Calculated properties

| formula | symmetry | method | result |
|---|---|---|---|
| Sr5La19Bi3S29 | P1 | r2SCAN with the gap of HSE06, with independent particles | imaginary part of the film's refractive index at 248 nm 1.70; Re(ñ) of the film at 248 nm 2.76 |
| Sr4Zn4Sn18Ge | I-43m | DFT (r2SCAN) | V/N 30.1 Å3/atom |
| ThW6S8 | R-3 | an independent-particle absorption spectrum (r2SCAN, shifted to HSE06's gap) | long-wavelength birefringence in the independent-particle approximation 0.265; difference in optical absorption threshold between polarizations 0.00 eV; zero-frequency IPA refractive index n(0) 3.89; IPA optical dielectric constant 15.14; theoretical maximum solar cell efficiency for a film 100 nm thick 26.8 %; theoretical absorption onset offset E_onset − Eg 0.14 eV |
| Cs8HgTl4In6 | R3c | hybrid DFT (HSE06) | theoretical band gap 0.42 eV |